First-principles data

Si [Fd-3m], Ti on Si's site at the coherent twin boundary on (111), charge 0, relative to its site in the bulk | HSE06 on r2SCAN geometries (VASP) (remark: not checked against measurements) | relative energy of the site with local hexagonal stacking at a distance of 1.2 Å from the middle of the fault -0.027 eV | relative energy of the site with local cubic stacking at a distance of 2.0 Å from the middle of the fault -0.035 eV
the Al adatom on Al/Y-terminated D019 Al3Y(10-10), ideal cut, lowest-energy termination | RPBE (remark: not checked against measurements) | effective formation energy for the stoichiometric composition of the bulk at 300 °C, relative to that bulk 0.23 eV
the reaction cyclo[C(C(C)2)CCC(CH3)(O)CHCH]* → cyclo[C(CC)CCC(CH3)(O)CHCH]* + C* on Ru(10-11) | rev-vdW-DF2 (remark: this method missed its lab check) | activation energy from the adsorbed reactant 0.72 eV
gaseous NbO2F, name: fluorodioxoniobium | ωB97X-D3(BJ) | zero point energy (ZPE) 0.214 eV
ion-pair production in the gas phase (e + WO2(OH) → WO(OH)⁺ + O⁻ + e) | r2SCAN-D4//ωB97X-D3(BJ) (remark: not checked against measurements) | minimum energy thermochemically required for the reaction at 0 K 13.95 eV
a-HfO2 with a surface OH coverage of 6.7 per nm², reaction O-H* + HfCp(NMe2)3 → O-Hf(C5H5)(NMe2)2* + HNMe2 (HfCp(NMe2)3 = (cyclopentadienyl)tris(dimethylamido)hafnium) at a full inhibitor layer of trichloro(propyl)silane (bound by Si(nPr)Cl3 + H* → SiC3H7Cl2* + HCl; 2.5 per nm²), less one molecule per cell,, 1.19 nm² cell | ωB97M-V//r2SCAN+rVV10 (remark: not checked against measurements; a surface atom is drawn up, over an unknown barrier; from a constrained structure, not a true saddle; one patch of a glass that a learned potential made; the top may be a constrained point on the way into the layer) | transition-state level, with the zero of energy at the separated reactants 0.34 eV | ΔETS, inhibited minus uninhibited surface, each at its best site 2.15 eV
gaseous HfCp(OMe)3, name: (cyclopentadienyl)trimethoxohafnium | ωB97X-D3(BJ) | shortest centre–ligand Hf–C bond distance 2.512 angstrom | largest Hf–C separation between centre and ligand 2.524 angstrom | center–ligand internuclear distance R(Hf–O) 1.943 angstrom | min ∠(Cp–Hf–O) 112 deg | max ∠(Cp–Hf–O) 114 deg | O–Hf–O angle 106 deg
bare α-Al2O3(0001), surface Al atom (bonded to 5 O; 1.2 Å below the adsorbate-free surface's top heavy atom) beside reacted SiI4 (split into I3Si (on Al and O) and I (on Al)), coverage 0.73 per nm² | HSE06 ΔSCF on r2SCAN+rVV10 geometries (remark: its lab check passed, but had no case like this; other products may be lower) | Al 2p3/2 relative binding energy (substrate line set to zero) -0.15 eV
reaction PhEt* + O* → cyclo[C(CHCH3)CHCHCHCHCH]* + OH* on Mo(321), PhEt: ethylbenzene | rev-vdW-DF2 (remark: not checked against measurements) | reaction energy at infinite separation of the adsorbed species -0.16 eV
amorphous SiO2 with 4.1 OH per nm², reaction [C2H5O]* + MoCl5 → Cl* + [C2H5O]MoCl4 at a full inhibitor layer of ethanol (bound by EtOH + OH* → C2H5O* + H2O; 3.4 per nm²), 1.45 nm² cell | r2SCAN+rVV10 (remark: not checked against measurements; one patch of a glass that a learned potential made; the slab has a lower form) | transition-state level, with the zero of energy at the separated reactants 0.41 eV | energy barrier with respect to the adsorbed state 1.03 eV | reaction energy from the separated reactants to the adsorbed products -0.78 eV | reaction energy from the separated reactants to the separated products -0.01 eV
H-terminated 4H-SiC(11-20), reaction CH3(g) + H* → CH4(g) (abstraction by a radical) at a surface Si atom, 1.07 nm² cell | transition-state theory on ωB97M-V//r2SCAN+rVV10 (remark: r2SCAN+rVV10 missed its lab check on barriers) | log10 of the reaction rate per free site in s⁻¹ from the gas at 1 Torr and 1100 °C 3.3 | log10 of the reaction rate per free site in s⁻¹ from the gas at 1 Torr and 1350 °C 3.6 | log10 of the reaction rate per free site in s⁻¹ from the gas at 1 Torr and 1600 °C 3.8
low-density non-crystalline InGaZnO4 (mass density 4.75 g/cm³), O atom (bonded to 2 In and 1 Ga; 3.71 Å from the defect) at interstitial H (charge -1; as a hydroxyl; nearest metals Ga at 2.4 Å, Zn at 2.7 Å, In at 2.7 Å, In at 2.9 Å and Ga at 2.9 Å) | r2SCAN (remark: such values missed their lab check; a learned potential made the glass; it may ionize in a larger cell; metals trap two of the electrons, and in HSE06 such forms are almost never as stable as charge +1) | electric quadrupole coupling constant C_Q of the O-17 nucleus 4.43 MHz | EFG tensor asymmetry 0.83
low-k organosilicate glass (SiCOH) with a 2:3 CH3:Si ratio (Si27C18O45H54 supercell), reaction Si-O + H2O → Si-OH + H-O of one molecule with one Si-O bond, at one 1.61 Å bond picked as typical, with the attacked Si bonded to 4 O, and the leaving O to 2 Si at an angle of 145° to the bond | r2SCAN+rVV10 (remark: the glass is a bond-switching model) | ZPE correction to the energy of the unreacted molecule next to the bond (relative to the free gas and bare glass) 0.08 eV | ZPE correction to the TS energy (relative to the gas-phase molecule and the empty glass) 0.02 eV | ΔE_ZPE for the reaction (starting from the free gas and the empty glass) 0.10 eV
first transition state in the aqueous cleavage of the Si-Si bond of Si(OH)-Si under the dimer of a nine-atom cage cut from Si(100) and capped with H (a cluster model of silicon) by HF2⁻, 3 further explicit waters, etchant at 1 mol/L, associative path; at this point: Si-F forms and 2 H transfers | ωB97M-V/SMD//B3LYP-D4 | Wiberg bond index of the Si–Si bond to the leaving group 0.93 | partial charge on the central Si from IAO population analysis 0.69 e | IAO charge on the leaving Si 0.18 e | Wiberg bond index of the forming Si–F bond 0.18
Si4O5N2 film on the Si(001) substrate, interstitial H (charge +1; at the interface; nearest its centre are H at 0.0 Å, N at 1.0 Å and O at 1.7 Å) in a stack | PBEsol on HSE06 geometries (remark: atoms' shifts narrowly missed their lab check; one small model of the interface) | defect-induced initial-state Si 2p core-level shift for one atom 3.5 Å from the defect center 0.37 eV | defect-induced initial-state Si 2p core-level shift for one atom 3.6 Å from the defect center 0.38 eV | defect-induced O 1s core-level binding energy shift (initial-state approximation, single atom at 3.6 Å from the defect centre, lower-valued of 2 groups there) 0.38 eV | initial-state contribution to the defect-induced O 1s binding-energy shift ΔEB of an individual atom 3.6 Å from the defect center (algebraically higher of 2 distinct shifts at that distance) 0.82 eV
B + Ge system (two neutral atoms in free space), lowest electronic state found, the interaction energy over the bare nuclei's repulsion | scalar-relativistic r2SCAN (remark: not checked against measurements) | screening function at an interatomic distance of 0.35 Å 0.141 | screening function at an interatomic distance of 0.4 Å 0.116 | screening function at an interatomic distance of 0.45 Å 0.0950 | screening function at an interatomic distance of 0.5 Å 0.0769 | screening function at an interatomic distance of 0.6 Å 0.0507 | screening function at an interatomic distance of 0.7 Å 0.0346
P21/c-phase Hf0.5Zr0.5O2 with 6.25% of cation sites La, 6.25% of cation sites Ga and 3.12% of O sites vacant to compensate charge, stress-free, one quasi-random Hf14Zr14La2Ga2O62 cell | r2SCAN+rVV10 (remark: not checked against measurements) | K_VRH 164 GPa | shear modulus (Voigt–Reuss–Hill average) 80 GPa
MoO(HCl)NCl3* → MoONCl3* + HCl* on the Mo/N-terminated β-Mo2N(001) surface | harmonic transition-state theory on optB88-vdW//rev-vdW-DF2 (remark: the same calculation in rev-vdW-DF2 missed its lab check on barriers; a lower minimum than the products' lies just after the saddle; only an estimate, as no saddle converged) | log10 of the reverse rate coefficient in s⁻¹ per surface site at 300 °C, for unit coverages of the reacting species 9.2
decomposition SiOCH3* ⟶ CH3O* + Si* over Si-terminated NbSi2(10-12) | r2SCAN+rVV10//rev-vdW-DF2 (remark: the same calculation in rev-vdW-DF2 missed its lab check) | activation energy from the adsorbed reactant 1.11 eV
S at the Σ3 (111)[1-10] symmetric tilt grain boundary in fcc Ir, one solute atom per 0.77 nm² | r2SCAN (remark: only its sign was checked against measurements) | solute-induced change in the work of separation per solute atom in the Rice-Wang model, lowest-energy site on either fracture surface (negative = embrittling) -4.80 eV | work of separation with solute minus that without, per area (solute at the most stable site of either fracture surface) -1.00 J/m^2
the gas-phase dissociative electron attachment e⁻ + SnF3(OH) → SnF2(OH)⁻ + F | PBE0-D3(BJ)//ωB97X-D3(BJ) (remark: not checked against measurements) | minimum energy thermochemically required for the reaction at 0 K 0.84 eV
reaction of adsorbed NH with adsorbed O to form adsorbed OH and adsorbed N on copper (111) | r2SCAN+rVV10//rev-vdW-DF2 (remark: not checked against measurements) | reaction energy at infinite separation of the adsorbed species 0.68 eV
F-terminated m-ZrO2(-111) (18.0 F nm⁻²), reaction Zr* + 4 F* + HCl(g) → Zr vacancy + ZrF3Cl(g) + HF(g) at a top Zr atom (originally bonded to already come out onto the surface, 6.4 Å from its site, and has 6 F), in a rebuilt form of the surface, 1.33 nm² cell | rev-vdW-DF2//r2SCAN+rVV10 (remark: r2SCAN+rVV10 missed its lab check on which materials etch; the surface has many rebuilt forms, and lower ones may exist; the surface is metastable, as it has a lower form) | net reaction energy per atom removed 2.24 eV
amorphous In2O3, O atom (bonded to 4 In at 2.13 to 2.30 Å), defect-free, quenched sample 2 | LAK on r2SCAN geometries (remark: such values missed their lab check; a learned potential made the glass) | electric quadrupole coupling constant C_Q of the O-17 nucleus 2.22 MHz